Calculated properties

dissociation of adsorbed H2 into 2 H adatoms on Ru(10-15) with C2H5 preadsorbed at 5.9 nm⁻², supercell area of 1.35 nm²; harmonic transition-state theory on RPBE//rev-vdW-DF2 (remark: the layer rearranges into a lower form than its reference; it may split as it lands; the barrier may be too high, as the path starts above the reactants' lowest state; counts from the reactant's rearranged layer; the top may be too high, as its layer is in a higher form than the reactant's; the search may have missed a lower arrangement of the layer); log10(k1/s⁻¹), forward step, T = 200 °C: 5.0; log10(k1/s⁻¹), forward step, T = 300 °C: 6.4; log10(k1/s⁻¹), forward step, T = 400 °C: 7.4
N2H4* dissociation to 2 NH2* on Mo(110) pre-covered with 6.2 Br atoms/nm², 1.12 nm² cell; harmonic transition-state theory on rev-vdW-DF2 (remark: this method missed its lab check on clean surfaces' barriers); log10(k1/s⁻¹), forward step, T = 200 °C: 8.5; log10(k1/s⁻¹), forward step, T = 300 °C: 9.3; log10(k1/s⁻¹), forward step, T = 400 °C: 10.0; log10 of the backward rate constant in site⁻¹ s⁻¹ at 300 °C and unit coverages: -13.7